First-principles data

Formula & System & Method & Remark & ¹⁷O QCC (C_Q) [MHz] & Asymmetry η$_{Q}$ of the quadrupole coupling tensor \\
\hline
amorphous InGaZnO$_{4}$ & O atom (bonded to 2 In, 1 Ga and 1 Zn; 3.66 Å from the defect) at interstitial H (charge -1; as H on metal; nearest metals Zn at 1.6 Å, In at 1.9 Å, Zn at 2.6 Å, Ga at 3.0 Å and In at 3.3 Å) & DFT-r2SCAN & such values missed their lab check; a learned potential made the glass; usually not the lowest form at this charge; the sign means little, as η is near 1 & 2.51 & 0.95 \\